First-principles data

Zr10Ga6N in P-31m, neutral antisite N on the Ga sublattice, 34-atom supercell by HSE → electronic DOS in a window of about ±0.4 eV centered on the Fermi energy 0.563 states/eV per atom
Cr2B in I4/mcm, F substituting for B, 1 in 8 by HSE → electronic DOS in a window of about ±0.4 eV centered on the Fermi energy 0.536 states/eV per atom
Fe5Pt2PdNi2 in P4mm, Mo at the Fe position (next to 4 Fe and 8 Ni), 10% Mo doping by GGA-PBEsol → electronic DOS in a window of about ±0.4 eV centered on the Fermi energy 0.889 states/eV per atom, DOS spin polarization near EF -34.79 %, net magnetic moment of the simulation cell (spin only) 27.05 Bohr magnetons, largest single-site spin moment (m_max) 2.841 Bohr magnetons
Ba2AuSb in P4/mmm, Ca at the Ba position, 1 in every 16 substituted by HSE → electronic DOS in a window of about ±0.4 eV centered on the Fermi energy 0.274 states/eV per atom
Nb3V8Ru in R3m, Ta at the Nb position (next to 3 Nb, 1 Ru and 12 V), 16.7% Ta doping by optB88-vdW → electronic DOS in a window of about ±0.4 eV centered on the Fermi energy 0.955 states/eV per atom
B20 nickel monosilicide in P2_13, Cd at the Si position, 1 in every 16 substituted by DFT-LDA → electronic DOS in a window of about ±0.4 eV centered on the Fermi energy 0.343 states/eV per atom
Pd2Te3 in R-3, neutral interstitial N atom, 40-atom supercell by r²SCAN+SOC → electronic DOS in a window of about ±0.4 eV centered on the Fermi energy 0.477 states/eV per atom
BaIr2RhGa4 in R-3m by rMS-RPBEl → electronic DOS in a window of about ±0.4 eV centered on the Fermi energy 0.426 states/eV per atom
Ba6Zn6Ge3Sn2Si in P-62m by r²SCAN → electronic DOS in a window of about ±0.4 eV centered on the Fermi energy 0.295 states/eV per atom, mixing energy relative to Ba2Zn2GeSn and Ba2Zn2GeSi in the P-6m2 structure -3.768 meV/atom
Hf2TiSe2Te4, Br at the Te position (next to 3 Hf) in a sheet, 1 in every 12 substituted by GGA-PBEsol (remark: doubtful) → electronic DOS in a window of about ±0.4 eV centered on the Fermi energy 0.339 states/eV per atom
Y2SbTe in R-3m, neutral vacancy on the Sb sublattice, 28-atom supercell by r²SCAN → electronic DOS in a window of about ±0.4 eV centered on the Fermi energy 0.457 states/eV per atom
MgIrCoAl in F-43m, Zn substituting for Co, 1 in 8 by HSE → electronic DOS in a window of about ±0.4 eV centered on the Fermi energy 0.335 states/eV per atom, DOS spin polarization near EF -9.84 %, net magnetic moment of the simulation cell (spin only) 8.91 Bohr magnetons, largest single-site spin moment (m_max) 1.740 Bohr magnetons
Sr4CaB3PN5 in Pm, dopants on mutually distant sites by BEEF-vdW → electronic DOS in a window of about ±0.4 eV centered on the Fermi energy 0.064 states/eV per atom
Ca2BN in C2/m, neutral Ca interstitial, 24-atom cell by GGA-PBEsol → electronic DOS in a window of about ±0.4 eV centered on the Fermi energy 0.379 states/eV per atom
tetragonal Nb4N3, Mg at the Nb position (5-fold site), 25% Mg doping by r²SCAN → electronic DOS in a window of about ±0.4 eV centered on the Fermi energy 0.283 states/eV per atom
ZrNb2MoS8 in P3m1, Bi substituting for Nb (site 1 of 2), 1 in 6 by HSE → electronic DOS in a window of about ±0.4 eV centered on the Fermi energy 0.236 states/eV per atom, DOS spin polarization near EF -15.84 %, largest single-site spin moment (m_max) 0.661 Bohr magnetons
α-Sr2VO4 in I4/mmm, Al substituting for V, 1 in 5 by r²SCAN (remark: doubtful: the average over energy may be far from the value at the Fermi level itself, and can even change the other way) → electronic DOS in a window of about ±0.4 eV centered on the Fermi energy 0.188 states/eV per atom
Sc3NiAl5 in P31m, neutral interstitial Ar atom, 27-atom supercell by HSE → electronic DOS in a window of about ±0.4 eV centered on the Fermi energy 0.285 states/eV per atom
ZrRh6Ge4 in P-6m2, neutral Rh vacancy (5-fold site), 33-atom cell by HSE12s → electronic DOS in a window of about ±0.4 eV centered on the Fermi energy 0.311 states/eV per atom
Ca3Ga4Al2 in C2/m by DFT-LDA → electronic DOS in a window of about ±0.4 eV centered on the Fermi energy 0.409 states/eV per atom
CuHf2Bi3 in P-4m2, Hg at the Cu position, 1 in every 4 substituted by r²SCAN → electronic DOS in a window of about ±0.4 eV centered on the Fermi energy 0.524 states/eV per atom
RuMn3S6 in R-3, neutral H interstitial, 30-atom cell by HSE (remark: not the ground state) → electronic DOS in a window of about ±0.4 eV centered on the Fermi energy 0.262 states/eV per atom, DOS spin polarization near EF 81.71 %, net magnetic moment of the simulation cell (spin only) 33.99 Bohr magnetons, largest single-site spin moment (m_max) 3.731 Bohr magnetons
Mg4La2PtPd in Amm2, Y substituting for La (next to 10 Mg and 3 Pd), 1 in 6 by HISS → electronic DOS in a window of about ±0.4 eV centered on the Fermi energy 0.445 states/eV per atom
Heusler TiCu2Al by r²SCAN → electronic DOS in a window of about ±0.4 eV centered on the Fermi energy 0.406 states/eV per atom